r²SCAN+rVV10 predicts that one Kr atom in amorphous TiSi2O6 (at one cell's bottleneck, in a ring of 2 Ti, 4 Si and 6 O atoms, centred 2.2 Å from the nearest atom of the undisturbed glass, closest contact Kr to O 2.73 Å) (remark: not checked against measurements; a learned potential made the glass; bonds of the glass change) has a permeation barrier (highest point on the lowest-barrier path through the glass, relative to the free gas) of 1.70 eV, a bottleneck energy of the easiest diffusion path through the glass, relative to the most stable site of 1.98 eV and a ZPE correction to the activation energy of permeation of 0.02 eV.